[r2SCAN] Ca₃ScNBiSb (C2/c): mixing energy relative to Ca₃ScNSb₂ and Ca₃ScNBi₂ in the Immm structure = 1.064 meV per atom